First-principles data

Compound & Symmetry & Theory & Result \\
\hline
Na2As2Se5 & C2/m & r²SCAN+rVV10 & nearest neighbours (As–Se) 2.35 Å; nearest neighbours (Se–Se) 2.69 Å; nearest neighbours (Na–Se) 2.88 Å \\
orthorhombic NaY(SeO3)2 & Pna21 & r2SCAN meta-GGA & hole mass (along c) 2.5 m_e; hole mass (along b) 4.7 m_e; hole mass (along a) 8.7 m_e \\
hexagonal RaPb3O4 & P-62c & r²SCAN shifted to the HSE06 gap & refractive index at long wavelengths 2.24; electronic permittivity 5.02; refractive index at 589 nm 2.37; birefringence at long wavelengths 0.026; birefringence at 589 nm 0.022; Abbe number 12 \\
triclinic Rb2Ag2ZrSeS3 & P1 & r²SCAN+rVV10 & electron density of states mass 0.41 m_e; effective density of conduction states at 300 K 6.7e+18 per cm³; distance to the next conduction band 0.58 eV; hole mass 0.94 m_e; hole density of states mass 2.4 m_e; effective density of valence states at 300 K 9.6e+19 per cm³ \\